Simulation summary

RbLiZn3O4 in Cm, no. 8; at 0 K, r2SCAN; maximum rij^S 4.23 pm/V; best-direction ratio of clamped n³r to the dielectric constant along the field 2.29 pm/V; max. n³r^S 29.0 pm/V
AgCdAlTe3 in Cc, no. 9; at 0 K, r2SCAN; maximum rij^S 7.58 pm/V; max. n³r^S 162.8 pm/V; best-direction ratio of clamped n³r to the dielectric constant along the field 15.81 pm/V